Computed values

formula & space group & system & functional & magnitude of the slip displacement vector [Å] \\
\hline
hexagonal B1 N1 & P63mc, no. 186 & glide on (11-22) with slip vector 1/3[-1-123], cut between adjacent atomic planes with a spacing of 0.82 Å & r2SCAN meta-GGA & 4.917 \\